* second intermediate in the aqueous cleavage of the Sn-O bond of SnF3-OSi(OH)3 (a cluster model of a silicate of Sn) by H3PO4, 3 further explicit waters, etchant at 1 mol/L, a path on which the metal first binds the new group; at this point: with the bond whole and a new group other than water on the metal: B3LYP-D4/C-PCM Sn–O(leaving group) distance 2.177 Å